Simulation summary

PdZr3Hf3Sb2 in P-62m; TPSS; D(E) averaged from about 0.2 eV below to about 0.2 eV above E_F: 0.636 states/eV per atom
CaSrN4 in C2, at 8 GPa; r2SCAN+rVV10; D(E) averaged from about 0.2 eV below to about 0.2 eV above E_F: 0.391 states/eV per atom
VNbTa2C3 in Cm, fixed Ta2HfVC3 cell; DFT-PBEsol; D(E) averaged from about 0.2 eV below to about 0.2 eV above E_F: 0.453 states/eV per atom
BiZrSc in I4/mmm; DFT-r2SCAN; D(E) averaged from about 0.2 eV below to about 0.2 eV above E_F: 1.012 states/eV per atom
ReSnS4 in C2/m; LDA+SOC; D(E) averaged from about 0.2 eV below to about 0.2 eV above E_F: 0.801 states/eV per atom; highest spin moment of any atom: 0.238 μ_B; maximum on-site orbital magnetic moment (absolute value): 0.015 μ_B
AlNi2 in I4/mmm; WC; D(E) averaged from about 0.2 eV below to about 0.2 eV above E_F: 0.637 states/eV per atom; average v_F: 3.933 10⁵ m/s
Pt2RhCu5 in P3m1; DFT-r2SCAN; D(E) averaged from about 0.2 eV below to about 0.2 eV above E_F: 0.570 states/eV per atom
Zr3C4 in Immm; DFT-PBEsol; D(E) averaged from about 0.2 eV below to about 0.2 eV above E_F: 0.382 states/eV per atom
L12 TiAl3 in Pm-3m, -3% uniaxial strain along [110], other dimensions held; DFT (LDA); D(E) averaged from about 0.2 eV below to about 0.2 eV above E_F: 0.564 states/eV per atom; average v_F: 5.252 10⁵ m/s; strain energy: 11.43 meV atom⁻¹; σ (uniaxial, tension positive): -8.076 GPa
AlNi2Ba2 in Immm; DFT (LDA); D(E) averaged from about 0.2 eV below to about 0.2 eV above E_F: 0.833 states/eV per atom
FeMoV6 in Pm-3; DFT-PBEsol; D(E) averaged from about 0.2 eV below to about 0.2 eV above E_F: 1.035 states/eV per atom; ΔE (vs. P4/mmm phase): 59.14 meV atom⁻¹
Ti2RuNi2Al5 in P4/mmm; DFT-PBEsol; D(E) averaged from about 0.2 eV below to about 0.2 eV above E_F: 0.642 states/eV per atom; isotropic shear modulus μ (Hill approximation): 75.61 GPa; VRH Young's modulus: 193.5 GPa; c11: 231.9 GPa; c12: 98.88 GPa; c13: 123.0 GPa